Simulation summary

Calculations on Ta2SiTe4 (space group P2_1/c) with hybrid DFT (HSE06) yield a calculated least direct gap of 0.53 eV, a calculated band gap with spin-orbit coupling of 0.22 eV and a calculated least direct gap with spin-orbit coupling of 0.49 eV.

Calculations on 2H-vanadium disulfide with hybrid DFT (HSE06) yield a calculated least direct gap of 0.92 eV.

With hybrid DFT (HSE06), we obtain for copper chromium selenophosphate (CuCrP2Se6) (space group C2) a calculated least direct gap of 1.58 eV.

Calculations on ThPbRa2O6 (space group R-3) with DFT (r2SCAN) yield a calculated least direct gap of 3.24 eV and a calculated band gap with spin-orbit coupling of 2.49 eV.

With r2SCAN+rVV10, we obtain for CsRbSnSe2S (space group C2/m) a calculated least direct gap of 2.36 eV and a calculated band gap with spin-orbit coupling of 2.30 eV.

Calculations on Zr6Rb2O13 (space group C2/m) with hybrid DFT (HSE06) yield a calculated least direct gap of 6.07 eV and a calculated band gap with spin-orbit coupling of 6.05 eV.

With hybrid DFT (HSE06), we obtain for Co2Ba3O8 (space group R-3m) a calculated least direct gap of 2.75 eV and a calculated band gap with spin-orbit coupling of 2.66 eV.

With DFT (r2SCAN), we obtain for AgNaSe (space group Pnma) a calculated least direct gap of 0.41 eV.

With hybrid DFT (HSE06), we obtain for tetragonal cesium perrhenate (space group I4_1/amd) a calculated least direct gap of 5.89 eV, a calculated band gap with spin-orbit coupling of 5.89 eV and a calculated least direct gap with spin-orbit coupling of 5.89 eV.

Calculations on Ac2PH2Cl (space group P-3m1) with hybrid DFT (HSE06) yield a calculated least direct gap of 2.23 eV, a calculated band gap with spin-orbit coupling of 2.22 eV and a calculated least direct gap with spin-orbit coupling of 2.22 eV.

Calculations on ScMnCsS3 (space group Cmcm) with hybrid DFT (HSE06) yield a calculated least direct gap of 2.79 eV.

Calculations on delta-zinc chloride with hybrid DFT (HSE06) yield a calculated least direct gap of 5.59 eV and a calculated band gap with spin-orbit coupling of 5.56 eV.

Calculations on HgMgP2O7 (space group P-1) with DFT (r2SCAN) yield a calculated least direct gap of 3.03 eV and a calculated band gap with spin-orbit coupling of 2.70 eV.

Calculations on MoSnIn2O8 (space group Cmmm) with hybrid DFT (HSE06) yield a calculated least direct gap of 2.64 eV, a calculated band gap with spin-orbit coupling of 2.26 eV and a calculated least direct gap with spin-orbit coupling of 2.64 eV.

Calculations on β-quartz-type aluminium phosphate with GW (G0W0@r2SCAN) yield a calculated least direct gap of 9.47 eV, a quasiparticle weight at valence top of 0.82 and a quasiparticle weight at conduction bottom of 0.89.

With r2SCAN+U, we obtain for Mo2YCaO8 (space group I-4) a calculated least direct gap of 1.28 eV.